Q: What does r2SCAN give for sodium hopping between interstitial positions in bixbyite diindium trioxide (path: the lowest for long-range travel, charge +1) (remark: a rival form or path lies close; not checked against measurements)?
A: The ΔP_min, lowest principal value of the transition-state elastic dipole tensor less the orientational average of the ground-state one (P > 0 for expansion) is -1.9 eV, the intermediate principal value of the saddle-point elastic dipole tensor relative to the orientation-averaged ground state (positive = expansive) is 8.0 eV and the max. principal value of the migration dipole tensor, transition state minus orientational average of the ground state (> 0 for expansion) is 11.6 eV.

Q: What does ωB97M-V//ωB97X-D3(BJ) give for gaseous Ge(OEt)3 (name: triethoxogermanium)?
A: The O 2p character of the vertically ionized orbital is 39 %, the Ge 4s character of the vertically ionized orbital is 25 %, the Ge 4p character of the vertically ionized orbital is 24 %, the fraction of the vertically ionized orbital outside the occupied free-atom shells is 4 % and the rms radius of the orbital vacated by ionization without geometry relaxation is 1.9 Å.

Q: What does PBEsol give for GaN (wurtzite), Gd content 8.33% of cation sites ((0001) film, -3% epitaxial strain, one Ga₄₄Gd₄N₄₈ SQS supercell) (remark: not checked against measurements)?
A: The lattice parameter a is 3.142 Å and the c lattice parameter is 5.332 Å.

Task: estimate the PBEsol at r2SCAN's lattice result for an interstitial hydrogen atom adjacent to a nitrogen self-interstitial in aluminium nitride (AlN) (C1-symmetric defect with net charge 0).
Answer: H-N bond distance at the defect site 1.042 Å and H···N distance from the defect H atom to the nearest acceptor it points toward 2.109 Å

Q: What does r2SCAN-D4//ωB97X-D3(BJ) give for the gas-phase dissociative ionization e⁻ + SiMe3I → SiMe3⁺ + I + 2 e⁻ (remark: not checked against measurements)?
A: The thermochemical reaction threshold ΔE(0 K) is 9.71 eV.

Q: What does r2SCAN give for an O atom (bonded to 2 In and 1 Zn; 3.51 Å from the defect) at an O vacancy (charge 0; the missing O was bonded to 1 In, 1 Ga and 1 Zn; nearest metals In at 1.4 Å, Ga at 1.4 Å, Zn at 2.6 Å, Zn at 3.4 Å and Zn at 3.5 Å) in InGaZnO₄ (amorphous, low density, 5.24 g/cm³) (remark: such values missed their lab check; a learned potential made the glass)?
A: The oxygen-17 quadrupolar coupling C_Q is 4.50 MHz and the EFG asymmetry parameter η is 0.26.

Task: estimate the scalar-relativistic r2SCAN result for a free pair of neutral bromine and cadmium atoms (lowest electronic state found, relative to the separated-atom limit) (remark: not checked against measurements).
Answer: interaction energy at a separation of 0.3 Å 10116.5 eV, interaction energy at a separation of 0.35 Å 6840.9 eV, interaction energy at a separation of 0.4 Å 4852.1 eV, interaction energy at a separation of 0.45 Å 3423.0 eV, interaction energy at a separation of 0.5 Å 2454.9 eV and interaction energy at a separation of 0.6 Å 1373.7 eV

Q: What does r2SCAN + a wind-force scattering model give for the hop of a single Pt impurity into an adjacent Nb vacancy in columbium (Nb) (Im3̄m, cubic) (jump vector (0.5, 0.5, 0.5) in fractional coordinates, jump length 2.86 Å) (remark: this method missed its lab check; its sign is often wrong in transition metals)?
A: The electron-wind coefficient K = Z*_wind ρ for current along the jump (negative for a push along the electron flow) is 57 uOhm cm.

Task: estimate the rev-vdW-DF2 result for the I adatom defect in free-standing monolayer h-BN (remark: the conduction band edge is a weakly bound state; such values missed their lab check).
Answer: donor ionization energy (+/0) 5.25 eV and (0/-) CTL below the CBM 2.29 eV

Q: What does binary-encounter-Bethe (BEB) theory on Hartree-Fock orbitals with an ωB97M-V threshold give for gaseous SiFCl3 (name: trichlorofluorosilane) (remark: not checked against measurements)?
A: The ⟨σ_ion v⟩ for Maxwellian electrons at kT_e = 2 eV is 9.8e-17 m³/s, the ⟨σ_ion v⟩ for Maxwellian electrons at kT_e = 3 eV is 1.2e-15 m³/s, the ⟨σ_ion v⟩ for Maxwellian electrons at kT_e = 5 eV is 1.1e-14 m³/s and the ⟨σ_ion v⟩ for Maxwellian electrons at kT_e = 10 eV is 6.8e-14 m³/s.

Task: estimate the ωB97M-V//ωB97X-D3(BJ) result for gaseous MnOBr2 (name: dibromooxomanganese) (remark: not checked against measurements).
Answer: first adiabatic ionization energy (cation relaxes to a rearranged structure) 9.69 eV and vertical electron affinity EA_v 3.17 eV

Q: What does PBE0-D3(BJ)//ωB97X-D3(BJ) give for the formation of HfI₃ and SiH₃I from HfI₄ and SiH₃ via gas-phase abstraction (remark: the same calculation in ωB97M-V missed its lab check on activation energies; the saddle lies below the separated products; a lower saddle may exist; strong spin-orbit coupling is left out)?
A: The activation enthalpy at 298 K relative to the separated reactants on the doublet surface is 26.4 kJ/mol.